GaPd8Ge2 (0 0 1) surface [Immm], 5.8 Å thick layer
functional: r²SCAN+SOC
remark: doubtful: it includes the strain energy of another functional's geometry
specific surface energy: 1.40 J/m^2

MnPd3Zn4 [P4/mmm]
functional: PBEsol+DMFT
calculated band gap: 0.00 eV

CaLaPd5As2 [P4/mmm]
functional: DFT-r2SCAN
cell length a: 4.336 Å
unit-cell parameter c: 8.845 Å

In2Pd5Ge (1 0 0) surface [Pbam], 5.6 Å thick layer
functional: DFT-r2SCAN
N(E) within ~0.2 eV of E_F: 0.412 states/eV per atom

KCsSeF6 [P312], neutral Cs(i), 27-atom simulation cell, with respect to the elemental phases
functional: MACE-MPA-0 (machine-learned potential)
formation energy: -1.93 eV

MoMn2B4 [Immm], neutral B-on-Mn antisite, 35-atom cell
functional: DFT-r2SCAN
N(E) within ~0.4 eV of E_F: 0.353 states/eV per atom
spin polarisation near the Fermi level: -3.51 %
net μ_spin per cell: 18.27 μB
highest spin magnetic moment among all atomic sites: 2.343 μB

SnZnCu2S4 [I-42m], Se(Sn), site fraction 1/4
functional: DFT-PBEsol
substitution energy: 2.44 eV

IrSrSi (1 0 0) surface [P4/nmm], 12.2 Å thick layer
functional: DFT (LDA)
remark: doubtful: it includes the strain energy of another functional's geometry
specific surface energy: 1.27 J/m^2